Computed values

- ordered GaTe0.5S0.5 (space group P63mc), (0001) in-plane biaxial strain of +2.4%, no out-of-plane cell relaxation: DSH calculated band gap 1.7 eV
- Sn2Y2Cu2As3P (space group Cm): HISS calculated band gap 0.0 eV
- RbBaSb (space group P63/mmc): AM05 calculated band gap 0.4 eV
- RuCo2Ni2 (space group R-3m), biaxial ε∥ = -0.8%, (0001) plane: HISS calculated band gap 0.0 eV